Simulation summary

compound; space group; method; remark; energy of mixing from Mg2ZnO3 and Mg2CdO3 in the P21/m structure [meV/atom]
Mg4ZnCdO6; Pm; DFT-LDA; doubtful: it includes the strain energy of another functional's geometry; 15.45